compound; symmetry; system; method; remark; result
gaseous SiPhF3; -; name: trifluoro(phenyl)silane; PBE0-D3(BJ)//ωB97X-D3(BJ); "not checked against measurements; the ion is at best metastable; a dipole-bound anion wouldn't show in this basis"; adiabatic electron affinity 0.06 eV
gaseous Ir(Me-amd)(cod); -; name: (1,5-cyclooctadiene)(N,N'-dimethylacetamidinato)iridium; B2GP-PLYP-D3(BJ)//ωB97X-D3(BJ); "not checked against measurements; more diffuse functions might bind the anion more; the ion is at best metastable; a dipole-bound anion wouldn't show in this basis"; adiabatic electron affinity -0.29 eV
amorphous indium gallium zinc oxide with an atomic ratio of In:Ga:Zn = 1:2:1; -; "Ga atom (neighbours O at 1.84, 1.86, 1.90, 1.97 and 2.24 Å; nearest metal Zn at 2.95 Å; 4.84 Å from the defect) at an O vacancy (charge +1; the missing O was bonded to 2 Ga and 1 Zn; nearest metals Ga at 1.7 Å, Zn at 2.0 Å, Ga at 2.6 Å, Zn at 3.4 Å and Ga at 3.5 Å)"; LAK on r2SCAN geometries; "not checked against measurements; a learned potential made the glass; the isotropic part lacks core polarization; this form is never the stable one in HSE06"; "⁶⁹Ga isotropic HFC constant 89.0 MHz; smallest-magnitude principal value of the ⁶⁹Ga hyperfine tensor 86.0 MHz; intermediate-magnitude principal value of the ⁶⁹Ga hyperfine tensor 86.0 MHz; principal ⁶⁹Ga HFCC (largest in magnitude) 96.0 MHz"
C2H5(ads) → CH3(ads) + CH2(ads) on C54-phase TiSi2(111) with Si termination; -; -; harmonic transition-state theory on rev-vdW-DF2; this method missed its lab check on barriers; "log10 of the forward rate coefficient in s⁻¹ at 200 °C -6.1; log10 of the forward rate coefficient in s⁻¹ at 300 °C -2.7; log10 of the forward rate coefficient in s⁻¹ at 400 °C -0.3; log₁₀(k_−1/s⁻¹), reverse step, per site with θ = 1 for each reacting adsorbate, T = 300 °C -0.7"
surface reaction H2O* + F* ⟶ HF* + OH* on the Ir(211) slab; -; -; RPBE//rev-vdW-DF2; not checked against measurements; ΔE_rxn (species adsorbed separately) 0.07 eV
amorphous SiO2 with 4.1 OH/nm²; -; "reaction O-H* + MoCl5 → O-MoCl4* + HCl at a full inhibitor layer of pivalic acid (bound by tBuCOOH + OH* → C5H9O2* + H2O; 2.8 per nm²), 10 Pa gas pressure, 1.45 nm² cell"; transition-state theory on optB88-vdW//r2SCAN+rVV10; "not checked against measurements; one patch of a glass that a learned potential made; the slab has a lower form; with estimated vibrations"; "log10 of the net rate per site in s⁻¹ at 250 °C, ignoring competing reactions -8.1; log10 of the net rate per site in s⁻¹ at 400 °C, ignoring competing reactions -6.5; log10 of the net rate per site in s⁻¹ at 550 °C, ignoring competing reactions -5.4"
bare Ru(0001) surface; -; "(1,3-cyclohexadiene)(p-cymene)ruthenium adsorbed on a full inhibitor layer of acetylacetone (enol) (bound by Hacac → C5H7O2* + ½ H2; 2.5 per nm²), less one molecule per cell,, 1.57 nm² surface unit cell"; r2SCAN+rVV10; -; "shortest H–Ru distance between the molecule and the surface (H in the molecule, Ru in the surface) 2.68 angstrom; z-position of the precursor Ru relative to the top heavy atom of the undisturbed layer 2.7 angstrom; net molecular charge in the adsorbed state (Bader partitioning) -0.02 e"
Au on Ta's site in amorphous Ta75Si25; -; mean over sites; PBEsol on r2SCAN geometries; "not checked against measurements; a learned potential made the glass"; substitution energy with bulk Au and bulk Ta as reference states 0.26 eV
BHOC(CH3)(CHC(CH3)(O))* → BOC(CH3)(CHC(CH3)(O))* + H* on Rh(111); -; -; RPBE//rev-vdW-DF2; not checked against measurements; ΔE_rxn (species adsorbed separately) -0.19 eV
cubic ZrO2 (111) slab model (space group P-43m, 5 cation layers, no substrate); -; 4 H2O adsorbed on each surface per 45 Å² cell; r2SCAN+rVV10; "not checked against measurements; the film left that phase as it relaxed, and what it became depends on the search"; "excess stress per surface in the direction of the 7.22 Å cell edge (positive values tensile) -1.39 N/m; excess in-plane normal force per unit width per face perpendicular to the 7.22 Å cell edge (positive in tension) -0.28 N/m; absolute off-diagonal in-plane component of the excess stress tensor per face, with one axis along the 7.22 Å cell edge 0.02 N/m"
the aqueous cleavage of the Ge-H bond of GeH(GeH3)2-H (a cluster model of germanium) by OH⁻ with N(CH3)4⁺; -; 3 further explicit waters, etchant at 1 mol/L, its parts already together, direct path with no adduct; PBE0-D3(BJ)/SMD//B3LYP-D4; "this method missed its lab check; no saddle was found, so a constrained structure stands in for it"; free energy of activation for step 1 (Ge-H bond rupture with Ge-O bond formation) relative to the separate reactants at 25 °C 111.5 kJ mol⁻¹
ordered Sc0.125Al0.875N; Cm, no. 8; Zn_Sc, ordered alloy, elemental reference states for all atomic chemical potentials; rev-vdW-DF2 with HSE06 band edges; not checked against measurements; "formation energy with the Fermi level at midgap 3.20 eV; defect charge state q (EF at midgap) -1 e"